Calculated properties

Calculations on Ga2P2Sr in No. 166 with r2SCAN meta-GGA yield a mean atomic volume of 22.4 Å³ per atom.